We ran DFT (r2SCAN) on one excess Ga atom in TaB2 in No. 191 (having taken the site of one B, which it pushed off) and found that its local magnetic moment on Ga is 0 Bohr magnetons, its relaxation volume is 22.6 Å^3 and its shortest Ga-B interatomic distance is 1.98 Å.

We ran hybrid DFT (HSE06) on a-HfO2/a-In2O3 interface with a nearby oxygen vacancy (3.7 Å into the amorphous In2O3 from interface 1, at a site bonded to 3 In) (remark: one site in one model; this method missed its lab check) and found that its a_iso (115In, atom with the most spin, q = +1) is 5107.3 MHz.